bare Mo(110) versus α-cristobalite SiO2(101) with 4.9 NH2 per nm², initial uptake of MoCl5 after the inhibitor aniline (100 Pa; a full layer wherever it stays), gas-phase precursor at a pressure of 10 Pa
functional: transition-state theory on rev-vdW-DF2//r2SCAN+rVV10 (no better than guessing on published processes)
remark: this method missed its lab check on sticking probabilities; first steps on ideal surfaces, not a film's selectivity; the limits are for a further step that takes 1 s or no time; the slab has a lower form; this approach missed its lab check on selectivity
lower limit of log10 of the uptake rate on Mo(110) over that on aminated cristobalite (250 °C): -2.9
upper limit of log10 of the uptake rate on Mo(110) over that on aminated cristobalite (250 °C): 0.0